r²SCAN+U predicts that BaSr2CrF8 in P-1 has a 300 K effective density of valence-band states NV of 1e+21 cm⁻³ and a splitting between the top valence band and the next same-spin band of 0.30 eV. r²SCAN+U+rVV10 predicts that CoC₈O₄F₄·4H₂O in P-1 has a 300 K effective density of valence-band states NV of 9.1e+20 cm⁻³, a splitting between the top valence band and the next same-spin band of 0.05 eV and an absolute energy difference between the majority- and minority-spin VBMs of 0.14 eV. r2SCAN predicts that the barium chromium sulfide BaCr₁₀S₁₆ in P-1 has a 300 K effective density of valence-band states NV of 5.7e+20 cm⁻³, a splitting between the top valence band and the next same-spin band of 0.01 eV and an absolute energy difference between the majority- and minority-spin VBMs of 0.00 eV. r²SCAN+U predicts that Li4SnVO6 in C2 has a 300 K effective density of valence-band states NV of 5.4e+20 cm⁻³, a splitting between the top valence band and the next same-spin band of 1.51 eV and an absolute energy difference between the majority- and minority-spin VBMs of 1.41 eV. r²SCAN+rVV10 gives AuNpO₂(TeO₃)₂ in C2/m a 300 K effective density of valence-band states NV of 1.1e+21 cm⁻³ and a splitting of the top two valence bands of 0.02 eV. r2SCAN gives the barium europium zinc oxide Ba₅Eu₈Zn₄O₂₁ in I4/m a 300 K effective density of valence-band states NV of 2.7e+20 cm⁻³, a splitting between the top valence band and the next same-spin band of 0.00 eV and an absolute energy difference between the majority- and minority-spin VBMs of 0.54 eV. r²SCAN+rVV10 predicts that the potassium manganese chromium selenide K₂MnCr₂Se₆ in C2/m has a 300 K effective density of valence-band states NV of 8.3e+19 cm⁻³, a splitting between the top valence band and the next same-spin band of 0.00 eV and an absolute energy difference between the majority- and minority-spin VBMs of 0.14 eV. r²SCAN+U predicts that the silver nickel iron fluoride Ag₂NiFeF₇ in Imma has a 300 K effective density of valence-band states NV of 4.4e+20 cm⁻³, a splitting between the top valence band and the next same-spin band of 0.00 eV and an absolute energy difference between the majority- and minority-spin VBMs of 0.04 eV. r2SCAN predicts that Ba(O₂)F in Cm has a 300 K effective density of valence-band states NV of 4.4e+20 cm⁻³, a splitting between the top valence band and the next same-spin band of 2.96 eV and an absolute energy difference between the majority- and minority-spin VBMs of 0.53 eV. r²SCAN+U gives Cs2CrCl5·4H2O in C2/c a 300 K effective density of valence-band states NV of 7.5e+20 cm⁻³, a splitting between the top valence band and the next same-spin band of 0.00 eV and an absolute energy difference between the majority- and minority-spin VBMs of 0.30 eV. r2SCAN gives brown phase BaNd₂CuO₅ a 300 K effective density of valence-band states NV of 5.3e+20 cm⁻³, a splitting between the top valence band and the next same-spin band of 0.00 eV and an absolute energy difference between the majority- and minority-spin VBMs of 0.88 eV. r2SCAN gives the lithium uranium plutonium nitride Li₂UPuN₄ in I-4m2 a 300 K effective density of valence-band states NV of 1.1e+20 cm⁻³, a splitting between the top valence band and the next same-spin band of 0.05 eV and an absolute energy difference between the majority- and minority-spin VBMs of 0.59 eV. r²SCAN+U+rVV10 predicts that C₄H₁₂N₂O₁₀P₂V₂ in P2₁/c has a 300 K effective density of valence-band states NV of 8.6e+20 cm⁻³ and a splitting between the top valence band and the next same-spin band of 0.08 eV. r²SCAN+rVV10 predicts that the thallium chromium titanium selenide Tl₂Cr₂TiSe₆ in C2/m has a 300 K effective density of valence-band states NV of 1.8e+19 cm⁻³, a splitting between the top valence band and the next same-spin band of 0.12 eV and an absolute energy difference between the majority- and minority-spin VBMs of 0.00 eV. r²SCAN+U gives Ca3Co4O9 in P1 a 300 K effective density of valence-band states NV of 9.6e+20 cm⁻³, a splitting between the top valence band and the next same-spin band of 0.01 eV and an absolute energy difference between the majority- and minority-spin VBMs of 0.00 eV. r²SCAN+rVV10 predicts that C₄H₁₀Cl₂FeN₂ in C2/c has a 300 K effective density of valence-band states NV of 6.2e+20 cm⁻³, a splitting between the top valence band and the next same-spin band of 0.09 eV and an absolute energy difference between the majority- and minority-spin VBMs of 1.23 eV.